Simulation summary

According to HSEsol, SrCa(O2)2 (P21/c) has a calculated least direct gap of 5.39 eV, a calculated band gap with spin-orbit coupling of 5.39 eV, a density of 4.07 g/cm³ and an energy above competing phases of 7 meV/atom.

According to r2SCAN, Ba3Sr3ScInIr2O12 (R32) has a volume of 14.8 Å³/atom.